DFT (r2SCAN) gives CoSeS (space group P213) a net spin moment of 0.33 μB/atom. r2SCAN+rVV10 gives SnTa4Te4 (space group P4/mcc) a net spin moment of 0.00 μB/atom. r2SCAN+rVV10 gives Li3PaSe4 (space group P2/c) a net spin moment of 0.00 μB/atom. DFT (PBE) predicts that Cs2Ag2TiSe4 (space group P42/mcm) has a net spin moment of 0.00 μB/atom. r2SCAN+D4 predicts that B4H4S6 (space group P-1) has a net spin moment of 0.00 μB/atom. r2SCAN+rVV10 gives Ba2BiO3I (space group P4/nmm) a net spin moment of 0.00 μB/atom. DFT (r2SCAN) gives YPd (space group Pm-3m) a net spin moment of 0.00 μB/atom. r2SCAN+U predicts that Na2CuNiF6 (space group P21/c) has a net spin moment of 0.00 μB/atom. DFT (r2SCAN) gives Li2Mg(CO3)2 (space group R-3) a net spin moment of 0.00 μB/atom. r2SCAN+U gives Mg3MnO4 (space group Pm-3m) a net spin moment of 0.00 μB/atom. DFT (r2SCAN) gives CsCrO3Cl (space group Pnma) a net spin moment of 0.00 μB/atom. r2SCANh gives CsMg6Se6Br (space group Imm2) a net spin moment of 0.00 μB/atom. DFT (r2SCAN) predicts that K2BaAg2(CN)4 (space group I-4m2) has a net spin moment of 0.00 μB/atom. DFT (r2SCAN) gives Mn2NiAuSb2 (space group I-42d) a net spin moment of 1.50 μB/atom. r2SCAN+rVV10 predicts that RbSc(CO3)2 (space group R-3m) has a net spin moment of 0.00 μB/atom. DFT (r2SCAN) gives PbB2O3F2 (space group P31m) a net spin moment of 0.00 μB/atom. HSEsol predicts that BeGaBS4 (space group I222) has a net spin moment of 0.00 μB/atom. PBE+U gives CsVO2 (space group Pnma) a net spin moment of 0.00 μB/atom. DFT (r2SCAN) predicts that Lu2Mn3Ru (space group P63/mmc) has a net spin moment of 0.00 μB/atom. DFT (r2SCAN) gives beta-AgVO3 (space group C2/m) a net spin moment of 0.00 μB/atom. r2SCAN+rVV10 predicts that NaPbNbTcO6 (space group P1) has a net spin moment of 0.00 μB/atom. r2SCAN+U gives FeRhSbO6 (space group P42nm) a net spin moment of 0.00 μB/atom. DFT (r2SCAN) gives Ba2(BO3)Br (space group P-3m1) a net spin moment of 0.00 μB/atom. DFT (r2SCAN) gives Ta3O7F (space group Cmmm) a net spin moment of 0.00 μB/atom.